GGA-PBEsol predicts that a rutile cell of 16 TiO2 formula units with 2 Ti replaced with Al and 1 O atom removed (lowest arrangement found, (110) film strained 50% of the way to the lattice of MoO2, space group Cm, the ideal rutile cell's axes a ≤ b, single domain at 0 K and fixed strain) (remark: the same calculation in r2SCAN+rVV10 missed its lab check; the rutile cell can't hold a distortion that may lower it; for one orientation of the dopants; the cell is polar, so this may be a frozen ferroelectric's response; r2SCAN+rVV10 missed a lab check of how strain shifts anatase's soft mode; undoped rutile TiO2 comes out much too soft) has an out-of-plane induced polarization at 1 MV/cm (softer sense) of 6.05 μC cm⁻² and a stored energy density U (E = 1 MV/cm, out of plane, softer polarity) of 2.93 J/cm³.

GGA-PBEsol predicts that perovskite SrTiO3 with 1 Ti replaced by Hf in a supercell of 4 formula units (film orientation: (110), biaxial strain: -2%, space group: P1, axes: pseudocubic with a ≤ b, single domain, temperature: 0 K, fixed strain) (remark: the same calculation in r2SCAN+rVV10 missed its lab check; for one orientation of the dopants; seems to include a switch that may be irreversible; the cell is polar, so this may be a frozen ferroelectric's response; r2SCAN+rVV10 missed a lab check of how strain shifts anatase's soft mode; omits the quantum motion that keeps real SrTiO3 non-polar) has an out-of-plane induced polarization at 1 MV/cm (softer sense) of 33.06 μC cm⁻² and a stored energy density U (E = 1 MV/cm, out of plane, softer polarity) of 2.44 J/cm³.

DFT-LDA predicts that perovskite SrTiO3 with 1 Ti replaced by Zr in a supercell of 4 formula units ((111) film at +2% biaxial strain, space group P1, pseudocubic axes a ≤ b ≤ c, single domain at 0 K and fixed strain) (remark: the same calculation in r2SCAN+rVV10 missed its lab check; for one orientation of the dopants; seems to include a switch that may be irreversible; the cell is polar, so this may be a frozen ferroelectric's response; r2SCAN+rVV10 missed a lab check of how strain shifts anatase's soft mode; omits the quantum motion that keeps real SrTiO3 non-polar) has an out-of-plane induced polarization at 1 MV/cm (softer sense) of 17.28 μC cm⁻² and a stored energy density U (E = 1 MV/cm, out of plane, softer polarity) of 6.92 J/cm³.

GGA-PBEsol gives the perovskite modification of SrTiO3 ((111) film at +0.5% biaxial strain, space group Cc, pseudocubic axes a ≤ b ≤ c, single domain at 0 K and fixed strain) (remark: the same calculation in r2SCAN+rVV10 missed its lab check; functionals disagree on how polar it is; seems to include a switch that may be irreversible; the cell is polar, so this may be a frozen ferroelectric's response; its symmetry isn't settled; r2SCAN+rVV10 missed a lab check of how strain shifts anatase's soft mode; omits the quantum motion that keeps real SrTiO3 non-polar) an out-of-plane induced polarization at 1 MV/cm (softer sense) of 37.63 μC cm⁻² and a stored energy density U (E = 1 MV/cm, out of plane, softer polarity) of 4.03 J/cm³.

GGA-PBEsol predicts that rutile TiO2 ((101) film at +2% biaxial strain, space group P1, the ideal rutile cell's axes, single domain at 0 K and fixed strain) (remark: the same calculation in r2SCAN+rVV10 missed its lab check; seems to include a switch that may be irreversible; r2SCAN+rVV10 missed a lab check of how strain shifts anatase's soft mode; undoped rutile TiO2 comes out much too soft) has an out-of-plane induced polarization at 1 MV/cm (softer sense) of 37.73 μC cm⁻² and a stored energy density U (E = 1 MV/cm, out of plane, softer polarity) of 14.53 J/cm³.

DFT-LDA gives a rutile cell of 8 TiO2 formula units with 2 Ti replaced with Al and 1 O atom removed (lowest arrangement found, (101) film strained 50% of the way to the lattice of IrO2, space group P1, the ideal rutile cell's axes, single domain at 0 K and fixed strain) (remark: the same calculation in r2SCAN+rVV10 missed its lab check; r2SCAN+rVV10 missed a lab check of how strain shifts anatase's soft mode; undoped rutile TiO2 comes out much too soft) an out-of-plane induced polarization at 1 MV/cm (softer sense) of 5.19 μC cm⁻² and a stored energy density U (E = 1 MV/cm, out of plane, softer polarity) of 2.59 J/cm³.

GGA-PBEsol gives SrTiO3 (perovskite, 4 f.u. cell, 1 La in place of Sr, 1 Al in place of Ti) (single-domain (001) film at 0 K, biaxial strain of +1%, lowest-energy atomic arrangement found, space group P1, pseudocubic basis with a ≤ b, constant-strain values) (remark: the same calculation in r2SCAN+rVV10 missed its lab check; for one orientation of the dopants; the cell is polar, so this may be a frozen ferroelectric's response; r2SCAN+rVV10 missed a lab check of how strain shifts anatase's soft mode; omits the quantum motion that keeps real SrTiO3 non-polar) an out-of-plane induced polarization at 1 MV/cm (softer sense) of 5.56 μC cm⁻² and a stored energy density U (E = 1 MV/cm, out of plane, softer polarity) of 2.77 J/cm³.

r2SCAN+rVV10 with PBEsol's Born charges and ε∞ predicts that a rutile cell of 8 TiO2 formula units with 2 Ti replaced with Ga and 1 O atom removed (monodomain (110) epilayer, -2% biaxial strain, most stable arrangement identified, sp. gr. Cm, ideal rutile crystal axes a ≤ b, constant-strain conditions at 0 K) (remark: this method missed its lab check; for one orientation of the dopants; r2SCAN+rVV10 missed a lab check of how strain shifts anatase's soft mode; undoped rutile TiO2 comes out much too soft) has an out-of-plane induced polarization at 1 MV/cm (softer sense) of 9.90 μC cm⁻² and a stored energy density U (E = 1 MV/cm, out of plane, softer polarity) of 4.55 J/cm³.

r2SCAN+rVV10 with PBEsol's Born charges and ε∞ predicts that NaCl-type MgO with 1 Be substituted for Mg per 16 formula units ((111) film clamped to the lattice of VN, space group Cm, pseudocubic axes a ≤ b ≤ c, single domain at 0 K and fixed strain) (remark: not checked against measurements; r2SCAN+rVV10 missed a lab check of how strain shifts anatase's soft mode; r2SCAN+rVV10 misses the rise in permittivity seen in real (Be,Mg)O films) has an out-of-plane induced polarization at 1 MV/cm (softer sense) of 0.79 μC cm⁻² and a stored energy density U (E = 1 MV/cm, out of plane, softer polarity) of 0.40 J/cm³.

r2SCAN+rVV10 with PBEsol's Born charges and ε∞ gives the perovskite modification of KTaO3 (-1% biaxially strained (001) film, P4mm structure, pseudo-cubic axes a ≤ b, single-domain fixed-strain response at 0 K) (remark: this method missed its lab check; functionals disagree on how polar it is; seems to include a switch that may be irreversible; the cell is polar, so this may be a frozen ferroelectric's response; r2SCAN+rVV10 missed a lab check of how strain shifts anatase's soft mode; the soft mode is very sensitive to the pseudopotentials) an out-of-plane induced polarization at 1 MV/cm (softer sense) of 30.47 μC cm⁻² and a stored energy density U (E = 1 MV/cm, out of plane, softer polarity) of 3.82 J/cm³.

DFT-LDA predicts that perovskite SrTiO3 with 1 Sr replaced by Ba in a supercell of 4 formula units ((111) film at +2% biaxial strain, space group Pm, pseudocubic axes a ≤ b ≤ c, single domain at 0 K and fixed strain) (remark: the same calculation in r2SCAN+rVV10 missed its lab check; for one orientation of the dopants; seems to include a switch that may be irreversible; the cell is polar, so this may be a frozen ferroelectric's response; its symmetry isn't settled; r2SCAN+rVV10 missed a lab check of how strain shifts anatase's soft mode; omits the quantum motion that keeps real SrTiO3 non-polar) has an out-of-plane induced polarization at 1 MV/cm (softer sense) of 38.40 μC cm⁻² and a stored energy density U (E = 1 MV/cm, out of plane, softer polarity) of 17.84 J/cm³.

r2SCAN+rVV10 with PBEsol's Born charges and ε∞ gives TiO2 (rutile phase, 8-f.u. supercell, 1 Ti replaced with Si) (coherent (101) epilayer on SnO2 substrate, SG P1, ideal rutile crystal axes, single domain, 0 K, const. strain) (remark: this method missed its lab check; the cell is polar, so this may be a frozen ferroelectric's response; r2SCAN+rVV10 missed a lab check of how strain shifts anatase's soft mode; undoped rutile TiO2 comes out much too soft) an out-of-plane induced polarization at 1 MV/cm (softer sense) of 4.78 μC cm⁻² and a stored energy density U (E = 1 MV/cm, out of plane, softer polarity) of 2.40 J/cm³.